{"compound": "Zr4SnC2As", "space_group": "P-6m2", "method": "DFT-r2SCAN", "elastic constant (C11) [GPa]": 261, "elastic constant (C12) [GPa]": 80.1, "elastic constant (C13) [GPa]": 97.0, "elastic constant (C33) [GPa]": 279, "elastic constant (C44) [GPa]": 109}
{"compound": "Na3Ce2YSe6", "space_group": "C2/m", "method": "r²SCAN+rVV10 shifted to the HSE06 gap", "refractive index at 589 nm (perpendicular to the ab plane)": 2.14, "refractive index at 589 nm (along a)": 2.26, "refractive index at 589 nm (along b)": 2.26}
{"compound": "TiSe2", "space_group": "P63mc", "method": "r²SCAN+rVV10", "colour CIELAB (L*)": 64, "colour CIELAB (a*)": 16, "colour CIELAB (b*)": 7, "colour CIELAB (C*)": 17}
{"compound": "Rh3CaGe7", "space_group": "R-3c", "method": "DFT-r2SCAN", "field gradient Vzz (Ca) [×10²¹ V/m²]": 1.16, "field gradient's asymmetry (Ca)": 0.00, "quadrupole coupling size (Ca) [MHz]": 1.14, "highest NQR line (Ca) [MHz]": 0.245, "field gradient Vzz (Rh) [×10²¹ V/m²]": -3.26, "field gradient's asymmetry (Rh)": 0.50}
{"compound": "BiNiTi3", "space_group": "P21/m", "method": "DFT-r2SCAN", "states at the Fermi level [per eV per atom]": 0.56}
{"compound": "Co2PdPt4Cu", "space_group": "P4mm", "method": "DFT-r2SCAN", "sizes of spin moments (with spin-orbit coupling, Co) [μB]": 2.22, "sizes of spin moments (with spin-orbit coupling, Pd) [μB]": 0.15, "net spin moment (with spin-orbit coupling) [μB per formula unit]": 5.50}
{"compound": "GdFrSe4", "space_group": "P4/nbm", "method": "r²SCAN+rVV10", "sizes of spin moments (with spin-orbit coupling, Gd) [μB]": 6.99}
{"compound": "PtFr2H2", "space_group": "I4/mmm", "method": "r²SCAN + spin-orbit coupling", "valence spin splitting [meV]": 0.00, "valence spin splitting coefficient α [eV Å]": 0.00, "conduction spin splitting [meV]": 0.00, "conduction spin splitting coefficient α [eV Å]": 0.00}
{"compound": "La2InBi4", "space_group": "P-4m2", "method": "r²SCAN+rVV10", "states at the Fermi level [per eV per atom]": 0.26}
{"compound": "Sr5InGe2", "space_group": "I4/mcm", "method": "DFT-r2SCAN", "states at the Fermi level per eV per atom of its element (Sr 4d)": 0.18, "states at the Fermi level per eV per atom of its element (In 5s)": 0.002, "states at the Fermi level per eV per atom of its element (In 5p)": 0.61, "states at the Fermi level per eV per atom of its element (Ge 4s)": 0.002, "states at the Fermi level per eV per atom of its element (Ge 4p)": 0.34}
{"compound": "TcY6O12", "space_group": "R-3", "method": "DFT-r2SCAN", "electron mass (in the ab plane) [m_e]": 6.0, "electron mass (along c) [m_e]": 3.9}
{"compound": "Rb8At3Br4", "space_group": "C2/m", "method": "r²SCAN+rVV10", "nearest neighbours (Rb–Br) [Å]": 3.46, "nearest neighbours (Rb–At) [Å]": 3.58}
{"compound": "Sc4Ru2In5", "space_group": "P2/m", "method": "DFT-r2SCAN", "colour CIELAB (L*)": 79, "colour CIELAB (a*)": 1, "colour CIELAB (b*)": 3, "colour CIELAB (C*)": 3}
{"compound": "ThCu2K2Te4", "space_group": "C2/m", "method": "r²SCAN + spin-orbit coupling", "valence spin splitting [meV]": 0.00, "valence spin splitting coefficient α [eV Å]": 0.00, "conduction spin splitting [meV]": 0.00, "conduction spin splitting coefficient α [eV Å]": 0.00}
{"compound": "ZnRu2La6", "space_group": "C2/m", "system": "99Ru Mössbauer spectroscopy", "method": "DFT-r2SCAN", "isomer shift against Ru metal (Ru) [mm/s]": -0.07, "quadrupole coupling (Ru) [mm/s]": 1.19, "field gradient Vzz (Ru) [×10²¹ V/m²]": 15.4, "field gradient's asymmetry (Ru)": 0.15}
{"compound": "PtPd4MgSb", "space_group": "P4/mmm", "method": "DFT-r2SCAN", "electrons per atom (filled shells, Pd 4d)": 9.4, "band centre from the Fermi level (filled shells, Pd 4d) [eV]": -2.70, "electrons per atom (filled shells, Pt 5d)": 9.3, "band centre from the Fermi level (filled shells, Pt 5d) [eV]": -2.46, "electrons per atom (filled shells, Sb 5s)": 1.5, "band centre from the Fermi level (filled shells, Sb 5s) [eV]": -10.08}